Computed values

We ran r2SCAN on Cu4SnAs4 (P-43m) and found that its cell volume per atom is 20.5 Å³ per atom.
When Fe4PtNi5 (P2/m) (-4.5% biaxial strain in the (100) plane) is calculated with PBEsol, the total magnetic moment per atom is 1.39 μ_B/atom.
When ordered Ta0.25Nb0.75S2 (P2/m) (biaxial ε_∥ = -1.5%, (001) plane) is calculated with PBEsol, the cell volume per atom is 18.6 Å³ per atom.
We ran GW (G₀W₀@PBE) on BaPbSn2O6 (Amm2) and found that its theoretical E_g is 2.01 eV.